Relaxed structures from a DFT study of Mo on Pt's site at the 1/2⟨110⟩ 60° dislocation in Pt (Fm-3m)

They can include metastable forms and reference structures, such as a clean host or a free molecule. Learned potentials proposed many of the starting structures, and made any amorphous part.

The defect in the dipole's cell (MoPt629), relaxed in PBEsol with the first 417 atoms held:
630
Lattice="42.2779 0 -0.6929 1.1936 27.1104 0.6847 0 0 8.3149" pbc="T T T"
Pt 19.886 1.14 -0.294
Pt 40.86 10.074 -0.264
Pt 42.398 12.442 -0.335
Pt 14.929 1.365 -0.198
Pt 28.166 5.28 -0.194
Pt 23.306 5.441 -0.23
Pt 25.012 7.633 -0.173
Pt 39.349 7.726 -0.17
Pt 36.134 9.88 -0.16
Pt 41.211 3.319 -0.053
Pt 37.839 5.403 -0.083
Pt 29.799 7.508 -0.136
Pt 34.577 7.553 -0.115
Pt 31.403 9.778 -0.118
Pt 26.667 9.852 -0.117
Pt 23.578 12.271 -0.046
Pt 20.491 14.74 0.061
Pt 22.11 16.962 0.119
Pt 6.497 8.136 0.16
Pt 19.104 19.406 0.208
Pt 20.867 21.591 0.25
Pt 3.283 10.302 0.276
Pt 22.611 23.738 0.27
Pt 1.832 7.935 0.397
Pt 19.376 26.111 0.375
Pt 3.902 3.552 0.641
Pt 0.425 5.613 0.55
Pt 2.385 1.282 0.67
Pt 5.384 5.79 0.67
Pt 7.409 1.505 0.841
Pt 22.359 1.022 1.047
Pt 17.409 1.259 1.143
Pt 24.053 3.176 1.091
Pt 12.444 1.446 1.191
Pt 19.124 3.394 1.151
Pt 9.064 3.68 1.159
Pt 30.59 5.237 1.244
Pt 25.738 5.352 1.16
Pt 20.866 5.542 1.173
Pt 15.929 5.752 1.247
Pt 27.405 7.556 1.227
Pt 22.625 7.728 1.214
Pt 41.734 7.829 1.162
Pt 38.498 9.97 1.181
Pt 14.135 3.605 1.255
Pt 35.419 5.313 1.308
Pt 40.266 5.507 1.277
Pt 10.762 5.854 1.346
Pt 32.19 7.507 1.269
Pt 36.963 7.631 1.253
Pt 17.899 7.949 1.26
Pt 13.284 8.148 1.343
Pt 29.034 9.793 1.27
Pt 33.769 9.811 1.255
Pt 24.306 9.941 1.27
Pt 19.616 10.17 1.302
Pt 25.925 12.167 1.324
Pt 42.171 1.156 1.377
Pt 8.763 8.133 1.436
Pt 14.958 10.408 1.369
Pt 21.236 12.392 1.36
Pt 16.558 12.638 1.411
Pt 22.828 14.614 1.423
Pt 2.049 26.11 1.411
Pt 7.009 26.345 1.436
Pt 10.299 10.499 1.458
Pt 11.866 12.784 1.473
Pt 18.149 14.861 1.467
Pt 13.451 15.044 1.499
Pt 8.742 15.061 1.545
Pt 19.773 17.083 1.526
Pt 15.062 17.283 1.539
Pt 10.327 17.362 1.539
Pt 7.154 19.589 1.536
Pt 3.893 21.74 1.505
Pt 8.726 21.892 1.52
Pt 5.439 24.047 1.453
Pt 5.625 10.413 1.583
Pt 7.17 12.741 1.56
Pt 4.032 14.919 1.631
Pt 5.595 17.263 1.58
Pt 21.477 19.298 1.577
Pt 2.381 19.417 1.591
Pt 16.719 19.502 1.596
Pt 11.931 19.631 1.558
Pt 13.566 21.857 1.617
Pt 10.327 24.161 1.561
Pt 4.186 8.041 1.68
Pt 0.937 10.184 1.742
Pt 2.468 12.557 1.679
Pt 18.426 21.693 1.653
Pt 20.14 23.853 1.695
Pt 15.229 24.049 1.711
Pt 21.849 25.993 1.715
Pt 11.971 26.372 1.709
Pt 16.908 26.219 1.792
Pt 2.878 5.714 1.933
Pt 1.406 3.435 2.005
Pt 4.893 1.414 2.082
Pt 6.46 3.672 2.175
Pt 42.398 12.442 2.437
Pt 19.886 1.14 2.478
Pt 9.943 1.492 2.474
Pt 21.594 3.28 2.498
Pt 23.306 5.441 2.541
Pt 40.859 10.074 2.507
Pt 14.929 1.365 2.573
Pt 16.637 3.508 2.587
Pt 28.166 5.28 2.577
Pt 18.411 5.65 2.59
Pt 8.079 5.824 2.644
Pt 29.799 7.508 2.636
Pt 25.012 7.633 2.599
Pt 39.349 7.726 2.602
Pt 20.252 7.835 2.617
Pt 36.134 9.88 2.612
Pt 41.211 3.319 2.719
Pt 11.615 3.668 2.662
Pt 37.839 5.403 2.688
Pt 13.394 5.828 2.683
Pt 34.577 7.553 2.657
Pt 15.576 8.061 2.684
Pt 31.403 9.778 2.654
Pt 26.667 9.852 2.654
Pt 21.955 10.049 2.667
Pt 17.285 10.295 2.717
Pt 23.578 12.271 2.726
Pt 11.017 8.177 2.773
Pt 12.629 10.482 2.798
Pt 18.898 12.518 2.77
Pt 14.214 12.732 2.826
Pt 20.491 14.74 2.833
Pt 2.986 23.939 2.84
Pt 4.534 26.236 2.789
Pt 6.497 8.136 2.932
Pt 7.97 10.47 2.898
Pt 9.519 12.784 2.899
Pt 15.803 14.967 2.87
Pt 11.096 15.078 2.904
Pt 22.11 16.962 2.891
Pt 17.423 17.193 2.923
Pt 7.96 17.331 2.938
Pt 12.695 17.344 2.923
Pt 4.767 19.512 2.939
Pt 9.541 19.634 2.925
Pt 6.312 21.83 2.886
Pt 11.142 21.902 2.95
Pt 7.883 24.131 2.87
Pt 9.486 26.403 2.935
Pt 3.283 10.302 3.048
Pt 4.817 12.664 3.001
Pt 6.387 15.004 2.968
Pt 3.231 17.173 3.01
Pt 19.104 19.406 2.98
Pt 14.325 19.58 2.967
Pt 20.867 21.591 3.021
Pt 15.994 21.783 3.035
Pt 22.611 23.738 3.042
Pt 12.779 24.121 3.044
Pt 1.679 14.814 3.077
Pt 17.681 23.958 3.103
Pt 19.376 26.111 3.147
Pt 1.832 7.935 3.169
Pt 14.443 26.308 3.173
Pt 0.425 5.613 3.322
Pt 2.385 1.282 3.441
Pt 3.902 3.552 3.412
Pt 5.385 5.79 3.442
Pt 7.409 1.505 3.613
Pt 22.359 1.022 3.818
Pt 17.409 1.259 3.915
Pt 24.053 3.176 3.863
Pt 19.124 3.394 3.923
Pt 9.064 3.68 3.931
Pt 25.738 5.352 3.931
Pt 20.866 5.543 3.944
Pt 41.734 7.829 3.933
Pt 12.444 1.446 3.963
Pt 14.135 3.605 4.027
Pt 30.59 5.237 4.016
Pt 40.266 5.507 4.048
Pt 15.929 5.752 4.018
Pt 32.19 7.507 4.04
Pt 27.405 7.556 3.998
Pt 36.963 7.631 4.025
Pt 22.625 7.728 3.986
Pt 17.9 7.949 4.032
Pt 29.034 9.793 4.042
Pt 33.769 9.811 4.026
Pt 24.306 9.941 4.042
Pt 38.498 9.97 3.953
Pt 42.171 1.156 4.149
Pt 35.419 5.313 4.079
Pt 10.763 5.854 4.118
Pt 13.284 8.148 4.114
Pt 19.616 10.17 4.074
Pt 14.958 10.408 4.14
Pt 25.925 12.167 4.095
Pt 21.236 12.392 4.132
Pt 8.763 8.133 4.208
Pt 10.299 10.499 4.23
Pt 16.558 12.638 4.183
Pt 11.866 12.784 4.245
Pt 22.828 14.614 4.195
Pt 18.149 14.861 4.239
Pt 5.439 24.047 4.225
Pt 2.049 26.11 4.182
Pt 7.009 26.345 4.208
Pt 7.17 12.741 4.331
Pt 13.451 15.044 4.271
Pt 8.742 15.061 4.316
Pt 19.773 17.083 4.298
Pt 15.062 17.283 4.311
Pt 10.327 17.362 4.311
Pt 21.477 19.298 4.349
Pt 7.153 19.589 4.308
Pt 11.931 19.631 4.33
Pt 3.893 21.74 4.277
Pt 8.726 21.892 4.292
Pt 10.327 24.161 4.332
Pt 5.625 10.413 4.355
Pt 2.468 12.557 4.45
Pt 4.032 14.919 4.403
Pt 5.595 17.263 4.352
Pt 2.381 19.417 4.362
Pt 16.719 19.502 4.367
Pt 18.426 21.693 4.425
Pt 13.566 21.857 4.389
Pt 4.186 8.041 4.452
Pt 0.937 10.184 4.514
Pt 20.14 23.853 4.467
Pt 15.229 24.049 4.482
Pt 21.849 25.992 4.487
Pt 11.971 26.372 4.48
Pt 16.908 26.219 4.564
Pt 2.878 5.714 4.705
Pt 1.406 3.435 4.777
Pt 4.894 1.414 4.854
Pt 6.46 3.672 4.947
Pt 19.886 1.14 5.25
Pt 9.943 1.492 5.246
Pt 42.398 12.442 5.208
Pt 14.929 1.365 5.345
Pt 21.594 3.28 5.27
Pt 28.166 5.28 5.349
Pt 23.306 5.441 5.313
Pt 40.859 10.074 5.279
Pt 16.638 3.508 5.359
Pt 11.615 3.668 5.433
Pt 18.412 5.65 5.362
Pt 8.079 5.824 5.416
Pt 29.799 7.508 5.408
Pt 25.012 7.633 5.37
Pt 34.577 7.553 5.428
Pt 39.349 7.726 5.373
Pt 20.252 7.835 5.389
Pt 31.403 9.778 5.425
Pt 26.667 9.852 5.426
Pt 36.134 9.88 5.384
Pt 21.955 10.049 5.439
Pt 41.211 3.319 5.491
Pt 37.839 5.403 5.46
Pt 13.394 5.828 5.455
Pt 15.576 8.061 5.456
Pt 11.017 8.177 5.545
Pt 17.285 10.295 5.489
Pt 23.578 12.271 5.498
Pt 18.898 12.518 5.542
Pt 12.629 10.482 5.569
Pt 14.214 12.732 5.597
Pt 20.491 14.74 5.604
Pt 15.803 14.967 5.641
Pt 2.986 23.939 5.612
Pt 7.883 24.131 5.642
Pt 4.534 26.236 5.56
Pt 6.497 8.136 5.703
Pt 7.97 10.47 5.67
Pt 9.519 12.784 5.67
Pt 6.387 15.004 5.739
Pt 11.096 15.078 5.675
Pt 22.11 16.962 5.663
Pt 17.423 17.193 5.695
Pt 7.96 17.331 5.71
Pt 12.695 17.344 5.695
Pt 4.767 19.512 5.711
Pt 9.541 19.634 5.697
Pt 14.325 19.58 5.739
Pt 6.312 21.83 5.658
Pt 11.142 21.902 5.722
Pt 9.486 26.403 5.706
Pt 3.283 10.302 5.819
Pt 4.817 12.664 5.772
Pt 1.679 14.814 5.848
Pt 3.231 17.173 5.782
Pt 19.104 19.406 5.751
Pt 20.867 21.591 5.793
Pt 15.994 21.783 5.807
Pt 22.61 23.738 5.813
Pt 12.779 24.121 5.815
Pt 1.832 7.935 5.94
Pt 17.68 23.958 5.875
Pt 19.376 26.111 5.919
Pt 14.443 26.308 5.944
Pt 0.425 5.613 6.093
Pt 2.385 1.282 6.213
Pt 3.902 3.552 6.184
Pt 5.385 5.79 6.213
Pt 7.409 1.505 6.384
Pt 22.359 1.022 6.59
Pt 24.053 3.176 6.634
Pt 17.409 1.259 6.687
Pt 12.444 1.446 6.735
Pt 19.124 3.394 6.695
Pt 9.064 3.68 6.702
Pt 25.738 5.352 6.703
Pt 20.866 5.543 6.716
Pt 41.734 7.829 6.705
Pt 38.498 9.97 6.725
Pt 14.135 3.605 6.798
Pt 30.59 5.237 6.788
Pt 40.266 5.507 6.82
Pt 15.929 5.752 6.79
Pt 32.19 7.507 6.812
Pt 27.405 7.556 6.77
Pt 36.963 7.631 6.797
Pt 22.625 7.728 6.758
Pt 17.9 7.949 6.803
Pt 29.034 9.793 6.814
Pt 33.769 9.811 6.798
Pt 24.306 9.941 6.814
Pt 19.616 10.17 6.846
Pt 42.171 1.156 6.921
Pt 35.419 5.313 6.851
Pt 10.762 5.854 6.889
Pt 13.284 8.148 6.886
Pt 14.958 10.408 6.912
Pt 25.925 12.167 6.867
Pt 21.236 12.392 6.904
Pt 8.763 8.133 6.98
Pt 10.299 10.499 7.002
Pt 16.558 12.638 6.954
Pt 11.866 12.784 7.017
Pt 22.828 14.614 6.966
Pt 18.149 14.861 7.011
Pt 13.451 15.044 7.042
Pt 3.893 21.74 7.048
Pt 5.439 24.047 6.996
Pt 2.049 26.11 6.954
Pt 7.009 26.345 6.979
Pt 5.625 10.413 7.126
Pt 7.17 12.741 7.103
Pt 8.742 15.061 7.088
Pt 19.773 17.083 7.07
Pt 5.595 17.263 7.123
Pt 15.062 17.283 7.083
Pt 10.327 17.362 7.083
Pt 21.477 19.298 7.12
Pt 2.381 19.417 7.134
Pt 16.719 19.502 7.139
Pt 7.153 19.589 7.08
Pt 11.931 19.631 7.101
Pt 8.726 21.892 7.063
Pt 10.327 24.161 7.104
Pt 4.186 8.041 7.224
Pt 2.468 12.557 7.222
Pt 4.032 14.919 7.174
Pt 18.426 21.693 7.196
Pt 13.566 21.857 7.16
Pt 20.14 23.853 7.239
Pt 0.937 10.184 7.286
Pt 15.229 24.049 7.254
Pt 21.849 25.992 7.259
Pt 16.908 26.219 7.336
Pt 11.971 26.372 7.252
Pt 1.406 3.435 7.549
Pt 2.878 5.714 7.477
Pt 4.893 1.414 7.625
Pt 6.46 3.672 7.718
Pt 9.943 1.492 8.018
Pt 21.594 3.28 8.042
Pt 16.637 3.508 8.131
Pt 18.411 5.65 8.134
Pt 11.615 3.668 8.205
Pt 8.079 5.824 8.187
Pt 13.393 5.828 8.227
Pt 20.252 7.835 8.16
Pt 15.576 8.061 8.227
Pt 21.955 10.049 8.211
Pt 11.017 8.177 8.317
Pt 17.285 10.295 8.261
Pt 12.629 10.482 8.341
Pt 18.898 12.518 8.314
Pt 4.533 26.236 8.332
Pt 7.97 10.47 8.442
Pt 14.214 12.732 8.369
Pt 9.519 12.784 8.442
Pt 15.803 14.967 8.413
Pt 11.096 15.078 8.447
Pt 6.312 21.83 8.429
Pt 2.986 23.939 8.384
Pt 7.883 24.131 8.414
Pt 4.817 12.664 8.544
Pt 6.387 15.004 8.511
Pt 17.423 17.193 8.467
Pt 7.96 17.331 8.482
Pt 12.695 17.344 8.467
Pt 4.767 19.512 8.483
Pt 9.541 19.634 8.468
Pt 14.325 19.58 8.511
Pt 11.142 21.902 8.493
Pt 9.485 26.403 8.478
Pt 1.679 14.814 8.62
Pt 3.231 17.173 8.554
Pt 15.994 21.783 8.578
Pt 17.68 23.958 8.647
Pt 12.779 24.121 8.587
Pt 14.443 26.308 8.716
Pt 24.827 0.909 -0.362
Pt 29.752 0.775 -0.32
Pt 26.5 3.084 -0.289
Pt 31.396 2.994 -0.181
Pt 37.696 12.224 -0.207
Pt 39.26 14.582 -0.249
Pt 34.725 0.805 -0.077
Pt 33.006 5.253 -0.106
Pt 28.278 12.09 -0.076
Pt 32.988 12.085 -0.121
Pt 34.56 14.412 -0.128
Pt 36.102 16.739 -0.14
Pt 39.683 1.018 0.012
Pt 36.299 3.095 -0.042
Pt 29.864 14.348 -0.044
Pt 25.17 14.496 0.013
Pt 31.438 16.645 -0.018
Pt 32.967 19.062 0.018
Pt 26.77 16.727 0.063
Pt 28.441 18.987 0.106
Pt 31.06 21.269 0.109
Pt 23.829 19.185 0.169
Pt 25.811 21.382 0.187
Pt 27.609 23.519 0.193
Pt 32.678 23.45 0.199
Pt 29.295 25.68 0.247
Pt 24.328 25.872 0.284
Pt 36.119 21.354 0.357
Pt 34.291 25.682 0.43
Pt 37.746 23.563 0.672
Pt 39.324 25.835 0.728
Pt 41.285 21.528 0.847
Pt 42.787 23.818 0.778
Pt 27.288 0.819 1.025
Pt 39.903 19.207 1.032
Pt 28.942 3.026 1.131
Pt 40.049 12.327 1.119
Pt 41.608 14.7 1.067
Pt 32.224 0.772 1.168
Pt 35.341 12.138 1.227
Pt 36.91 14.473 1.204
Pt 38.451 16.825 1.166
Pt 33.849 3.016 1.29
Pt 30.635 12.061 1.292
Pt 32.214 14.362 1.303
Pt 33.763 16.679 1.315
Pt 35.254 19.011 1.324
Pt 37.204 0.899 1.384
Pt 38.751 3.199 1.351
Pt 27.515 14.402 1.373
Pt 29.102 16.649 1.41
Pt 24.442 16.839 1.481
Pt 30.707 18.95 1.458
Pt 26.152 19.076 1.525
Pt 28.347 21.304 1.539
Pt 33.579 21.307 1.508
Pt 23.316 21.483 1.605
Pt 30.135 23.459 1.562
Pt 25.098 23.622 1.615
Pt 26.81 25.759 1.64
Pt 0.87 17.071 1.688
Pt 31.777 25.667 1.681
Pt 35.2 23.523 1.791
Pt 36.824 25.73 2.02
Pt 41.833 25.975 2.122
Pt 38.805 21.427 2.17
Pt 40.304 23.69 2.16
Pt 42.276 19.317 2.336
Pt 24.826 0.91 2.41
Pt 29.74 0.8 2.452
Pt 26.5 3.084 2.483
Pt 39.26 14.581 2.524
Pt 40.796 16.957 2.462
Pt 31.399 2.998 2.592
Pt 37.696 12.219 2.567
Pt 34.561 14.394 2.646
Pt 36.103 16.727 2.636
Pt 37.565 19.086 2.553
Pt 34.725 0.808 2.694
Pt 36.3 3.095 2.728
Pt 33.007 5.253 2.665
Pt 28.279 12.092 2.696
Pt 32.987 12.081 2.652
Pt 29.865 14.351 2.727
Pt 39.687 1.023 2.781
Pt 25.17 14.497 2.785
Pt 31.435 16.638 2.754
Pt 26.77 16.728 2.835
Pt 32.974 19.007 2.804
Pt 28.441 18.986 2.879
Pt 23.828 19.185 2.941
Pt 30.983 21.276 2.899
Pt 1.464 21.638 2.911
Pt 25.793 21.382 2.96
Pt 27.61 23.517 2.967
Pt 32.665 23.479 2.999
Pt 29.3 25.68 3.022
Pt 36.223 21.381 3.148
Pt 24.328 25.872 3.056
Pt 34.293 25.692 3.198
Pt 37.806 23.581 3.445
Pt 39.347 25.847 3.499
Pt 41.307 21.529 3.619
Pt 42.797 23.821 3.551
Pt 27.289 0.822 3.799
Pt 41.608 14.701 3.838
Pt 39.903 19.212 3.805
Pt 32.233 0.776 3.937
Pt 28.944 3.026 3.909
Pt 40.048 12.328 3.891
Pt 38.45 16.833 3.939
Pt 35.341 12.136 4.003
Pt 36.911 14.475 3.974
Pt 33.853 3.019 4.062
Pt 38.754 3.202 4.122
Pt 30.635 12.062 4.064
Pt 27.515 14.403 4.144
Pt 32.214 14.362 4.077
Pt 33.765 16.685 4.09
Pt 35.259 19.034 4.08
Pt 37.216 0.908 4.156
Pt 29.102 16.65 4.183
Pt 30.708 18.954 4.226
Pt 24.442 16.839 4.253
Pt 26.152 19.076 4.296
Pt 28.383 21.308 4.312
Pt 33.691 21.341 4.346
Pt 23.324 21.485 4.381
Pt 30.161 23.456 4.351
Pt 25.104 23.623 4.388
Pt 31.786 25.674 4.448
Pt 26.814 25.76 4.41
Pt 0.871 17.071 4.459
Pt 35.259 23.563 4.537
Pt 36.853 25.747 4.792
Pt 38.813 21.429 4.948
Pt 40.308 23.69 4.935
Pt 41.836 25.975 4.896
Pt 42.274 19.319 5.109
Pt 29.756 0.776 5.225
Pt 24.827 0.91 5.182
Pt 40.797 16.959 5.232
Pt 26.5 3.084 5.256
Pt 37.696 12.224 5.339
Pt 39.26 14.584 5.295
Pt 37.554 19.108 5.331
Pt 31.399 2.995 5.363
Pt 33.006 5.253 5.437
Pt 32.988 12.085 5.424
Pt 34.561 14.413 5.415
Pt 36.104 16.749 5.407
Pt 34.738 0.815 5.468
Pt 36.303 3.099 5.5
Pt 28.278 12.091 5.468
Pt 29.865 14.35 5.498
Pt 31.437 16.646 5.524
Pt 39.689 1.021 5.554
Pt 25.17 14.497 5.557
Pt 26.77 16.727 5.607
Pt 28.439 18.987 5.645
Pt 32.975 19.055 5.579
Pt 23.831 19.185 5.712
Pt 31.167 21.275 5.682
Pt 25.832 21.385 5.73
Pt 1.465 21.638 5.687
Pt 27.623 23.521 5.736
Pt 32.73 23.462 5.786
Pt 29.303 25.681 5.791
Pt 24.328 25.872 5.827
Pt 36.136 21.392 5.921
Pt 34.313 25.704 5.97
Pt 37.769 23.571 6.222
Pt 42.789 23.818 6.324
Pt 39.334 25.841 6.275
Pt 41.287 21.529 6.395
Pt 27.291 0.822 6.569
Pt 41.608 14.701 6.61
Pt 39.899 19.211 6.576
Pt 32.235 0.772 6.712
Pt 28.946 3.021 6.677
Pt 40.049 12.328 6.662
Pt 36.908 14.485 6.746
Pt 38.452 16.833 6.706
Pt 33.852 3.018 6.834
Pt 30.635 12.062 6.835
Pt 35.34 12.144 6.773
Pt 32.213 14.367 6.847
Pt 37.218 0.912 6.928
Pt 38.756 3.203 6.895
Pt 27.515 14.402 6.916
Pt 33.764 16.699 6.859
Pt 35.247 19.075 6.872
Pt 29.103 16.649 6.954
Pt 24.442 16.839 7.024
Pt 30.695 18.949 6.993
Pt 26.152 19.075 7.068
Pt 28.394 21.305 7.08
Mo 33.623 21.31 7.088
Pt 23.328 21.485 7.148
Pt 30.137 23.456 7.106
Pt 0.871 17.071 7.231
Pt 25.104 23.622 7.157
Pt 31.789 25.658 7.221
Pt 26.812 25.761 7.181
Pt 35.166 23.499 7.32
Pt 36.826 25.737 7.566
Pt 38.77 21.424 7.716
Pt 40.285 23.684 7.706
Pt 41.827 25.972 7.667
Pt 42.274 19.318 7.88
Pt 40.796 16.957 8.003
Pt 37.561 19.078 8.101
Pt 1.459 21.638 8.456
